Q: What does r2SCAN give for RbGeH3 (space group Pnma)?
A: The V/N is 18.7 Å^3/atom.